According to RPBE + dilute-defect thermodynamics, AlSc [Pm-3m] (0.2 at.% excess Al) (remark: the same calculation in r2SCAN missed its lab check on diffusion in compounds; a lower path may exist) has an effective activation energy at 300 °C of diffusion by the Sc interstitial, formation plus migration of 5.18 eV.